First-principles data

| crystal | symmetry | case | method | remark | result |
|---|---|---|---|---|---|
| MgSnO2 (010) surface | P21/m | 7.0 Å thin film | LDA | - | calculated E_g 1.7 eV |
| ordered Ge1.5Si1.5N4 | P-6 | neutral Si monovacancy, supercell size: 28 atoms | rSCAN | doubtful | net spin magnetic moment per cell 4 Bohr magnetons |
| CrMoSi2 (001) surface | P21 | 9.4 Å thin film | r²SCAN | - | γ_surf 2.3 J/m² |
| NiRuErSi2 (100) surface | I-4m2 | 4.0 Å thin film | GGA-PBE | - | mean NN distance 2.411 angstrom; film thickness t from the outermost nuclear positions 2.688 angstrom; shortest nearest-neighbor distance 2.257 angstrom |